According to r²SCAN, Ag1 Cl6 Sc1 Tl2 (#12) has an electronic dielectric permittivity εel (r2SCAN meta-GGA) of 3.97.
At the r²SCAN level, Cd1 F3 Tl1 (#221) shows an electronic dielectric permittivity εel (r2SCAN meta-GGA) of 3.04.